First-principles data

Ge at the Si position (next to 4 Co and 6 Ni) in CoNi3Si2 [Pmc21] (1 in 8) was studied in DFT-LDA, where its near-Fermi-level density of states (DOS, window half-width ≈ 0.4 eV) equals 0.527 states/eV per atom.

Zr at the La position in LaBi2 [Cmce] (1 in 8) was studied in r2SCAN meta-GGA, where its near-Fermi-level density of states (DOS, window half-width ≈ 0.4 eV) equals 0.348 states/eV per atom.

ThGa2 [P6/mmm] was studied in r2SCAN meta-GGA (remark: doubtful), where its near-Fermi-level density of states (DOS, window half-width ≈ 0.4 eV) equals 0.269 states/eV per atom.

Zr2CSn MAX phase was studied in r2SCAN meta-GGA, where its near-Fermi-level density of states (DOS, window half-width ≈ 0.4 eV) equals 0.374 states/eV per atom.

Within DFT-LDA, GaAlCO [P3m1] is found to have a near-Fermi-level density of states (DOS, window half-width ≈ 0.4 eV) of 0.072 states/eV per atom.

A 2D sheet of NbMoO4 was studied in r2SCAN meta-GGA (remark: doubtful), where its near-Fermi-level density of states (DOS, window half-width ≈ 0.4 eV) equals 0.305 states/eV per atom.

Within DFT (PBEsol), the neutral H interstitial in Y5Pb3 [P63/mcm] (32-atom cell) is found to have a near-Fermi-level density of states (DOS, window half-width ≈ 0.4 eV) of 0.657 states/eV per atom.

Hf2CN [P4/mmm] was studied in revTPSS, where its near-Fermi-level density of states (DOS, window half-width ≈ 0.4 eV) equals 0.211 states/eV per atom.

Within r2SCAN meta-GGA, As substituting for Ge in Ta2W2GeSi7 [Cm] (1 in 4) is found to have a near-Fermi-level density of states (DOS, window half-width ≈ 0.4 eV) of 0.219 states/eV per atom.

The neutral H interstitial in nickel [Fm-3m] (27-atom cell) was studied in DFT (PBE), where its near-Fermi-level density of states (DOS, window half-width ≈ 0.4 eV) equals 1.485 states/eV per atom and its maximum site-projected spin moment equals 0.665 μ_B.

A neutral Sn-on-S antisite (site 3 of 3) in a sheet of TaSn2S5Se (36-atom cell) was studied in r2SCAN meta-GGA, where its near-Fermi-level density of states (DOS, window half-width ≈ 0.4 eV) equals 0.228 states/eV per atom.

Ta2NbSi6 [C222] was studied in WC, where its near-Fermi-level density of states (DOS, window half-width ≈ 0.4 eV) equals 0.308 states/eV per atom.

A neutral C vacancy defect (site 2 of 3) in SnSi4C3Ge2 [P3m1] (30-atom cell) was studied in revTPSS, where its near-Fermi-level density of states (DOS, window half-width ≈ 0.4 eV) equals 0.200 states/eV per atom.

As substituting for Sn in Ti2Ga2SnGe [P4mm] (1 in 4) was studied in DFT (PBEsol), where its near-Fermi-level density of states (DOS, window half-width ≈ 0.4 eV) equals 0.514 states/eV per atom.

MoNi [P4/mmm] (under +1.6% of biaxial strain in the (001) plane) was studied in DFT (PBEsol), where its near-Fermi-level density of states (DOS, window half-width ≈ 0.4 eV) equals 1.011 states/eV per atom.

Within r2SCAN meta-GGA, C at the N position in calcium subnitride [R-3m] (8.33% C) is found to have a near-Fermi-level density of states (DOS, window half-width ≈ 0.4 eV) of 0.310 states/eV per atom.